Computed values

RPBE run on Cr diffusion along the (10-12)[1-210] symmetric tilt grain boundary in hcp Ru (remark: the same calculation in r2SCAN missed its lab check; may depend on the cell's width) finished: activation energy difference relative to bulk diffusion, along the easiest direction = -1.09 eV, activation enthalpy of s·δ·Dgb relative to volume diffusion, lowest-energy direction = -1.54 eV